Simulation summary

According to HSE06, a defect pair of a N substitutional on Te and the Te vacancy in zincblende zinc telluride (remark: the host may rearrange around N_Te–v_Te(-1); N_Te–v_Te can rearrange into a lower defect; v_Te can rearrange into a lower defect) has a binding energy (positive if they attract) (Fermi level at the conduction band's bottom) of 0.34 eV.

According to HSE06, a defect pair of a F substitutional on O and a F interstitial defect in monoclinic zirconium oxide (P21/c) (remark: F_O–F_i can rearrange into a lower defect; F_i can rearrange into a lower defect) has a binding energy (positive if they attract) (F_O(+1) + F_i(-1) → F_O–F_i(0)) of 0.66 eV and a binding energy (positive if they attract) (F_O(0) + F_i(-1) → F_O–F_i(-1)) of 0.61 eV.

At the r2SCAN level, a defect pair of a Cl substitutional on Se and a Re substitutional on W in 2H-tungsten diselenide (remark: the donor level of Re_W is probably too deep) shows a binding energy (positive if they attract) (Cl_Se(+1) + Re_W(+1) → Cl_Se–Re_W(+2)) of -0.64 eV and a binding energy (positive if they attract) (Cl_Se(+1) + Re_W(0) → Cl_Se–Re_W(+1)) of 0.19 eV.

At the PBE0 level, a defect pair of an Al substitutional on Hf and a Ba substitutional on Hf in monoclinic hafnium dioxide (remark: the host may rearrange around Al_Hf–Ba_Hf(0); the host may rearrange around Ba_Hf(0)) shows a binding energy (positive if they attract) (Al_Hf(0) + Ba_Hf(0) → Al_Hf–Ba_Hf(0)) of 2.06 eV.

At the r2SCAN level, Al on Ga's site next to interstitial Be in wurtzite GaN (P63mc) shows a binding energy (positive if they attract) (Al_Ga(0) + Be_i(+2) → Al_Ga–Be_i(+2)) of -0.01 eV.

At the r2SCAN level, a defect pair of a Ga substitutional on Zn and a Ga substitutional on Zn in wurtzite zinc(II) oxide shows a binding energy (positive if they attract) (Ga_Zn(+1) + Ga_Zn(+1) → Ga_Zn–Ga_Zn(+2)) of -0.54 eV.

At the HSE06 level, a defect pair of a Be substitutional on Ga and a Si substitutional on Ga in monoclinic gallia shows a binding energy (positive if they attract) (Be_Ga(0) + Si_Ga(+1) → Be_Ga–Si_Ga(+1)) of -0.02 eV and a binding energy (positive if they attract) (Be_Ga(-1) + Si_Ga(+1) → Be_Ga–Si_Ga(0)) of 0.35 eV.

According to PBE0, a defect pair of an As substitutional on Si and a C substitutional on Si in alpha-quartz silicon dioxide (P3221) has a binding energy (positive if they attract) (As_Si(+1) + C_Si(0) → As_Si–C_Si(+1)) of 0.41 eV.